First-principles data

| Compound | Theory | Remark | Energy of the substitutional La above the most stable state of La there [eV] | Energy of the pair of substitutional La and a vacancy on Rh sites above the most stable state of La there [eV] | Energy of the La interstitial or interstitialcy above the most stable state of La there [eV] |
|---|---|---|---|---|---|
| La diffusion along the Σ5 (210)[001] symmetric tilt grain boundary in fcc Rh | DFT (PBEsol) | the same calculation in r2SCAN missed its lab check | 1.19 | 0.00 | 2.27 |